First-principles data

Compound & Case & Theory & Remark & Result \\
\hline
hydroxylated (-111) surface of monoclinic HfO2, bearing 2.3 terminal and 2.3 bridging OH groups per square nanometre & reaction CoCp(CO)2 → Co(C5H5)(CO)* + CO (neutral ligand's displacement), periodic surface cell, 1.31 nm² & r²SCAN+rVV10 & not checked against measurements; a spin crossing wasn't calculated; the barrier may be largely the molecule's release from another site & overall reaction barrier, maximum energy rise from any state to a subsequent state, including product desorption 1.77 eV \\
fluorinated β-Ga2O3 (010) surface with an F coverage of 11.6 nm⁻² & ligand transfer F* + Zn(CH3)2 → CH3* + ZnF(CH3), which hands CH3 to a top Ga atom (originally bonded to 3 F and 2 O), 1.37 nm^2 surface supercell & r²SCAN+rVV10 & this method missed its lab check on barriers; no saddle was found; the product has a lower form; the surface is metastable, as it has a lower form & overall activation energy with desorption included, taken as the largest climb from any state to a later one 2.41 eV \\
(110) face of GaP with no preadsorbed species & etch step *PH2 + *PH → *P + PH3(g) (PH3 forming from PH2 and a neighbouring PH; once the site has reacted with 3 HCl), supercell cross-section 1.25 nm² & HSE06-D3(BJ)//r²SCAN+rVV10 & not checked against measurements; a better way to the gas may need less; the initial surface may have a lower form & effective barrier (largest energy rise from an earlier to a later state along the pathway, including desorption) 2.53 eV \\
inward hopping of O at the Sc termination of ScSi(010) & axes c < a < b, the most weakly bound atom of an adsorbed layer of 5.2 O atoms/nm² (3 per cell), with the others left on the surface, from its most stable site up to 2.15 Å deep to that 2.15 to 4.3 Å deep & r²SCAN+rVV10 on rescaled rev-vdW-DF2 geometries & not checked against measurements; the saddle leads to a state with a displaced host atom & overall activation barrier Ea (not ZPE-corrected) 0.98 eV \\
inward transport of sulfur atoms at the (110)-oriented niobium surface & 1.6 S atoms/nm², from the lowest-energy site within 2.15 Å below the surface to the lowest-energy site at a depth of 2.15–4.3 Å & rev-vdW-DF2 & not checked against measurements; a host atom moved far off its site & overall activation barrier Ea (not ZPE-corrected) 1.90 eV; ZPE correction to Ea -0.01 eV; attempt frequency at 300 °C 4.7e+12 s⁻¹ \\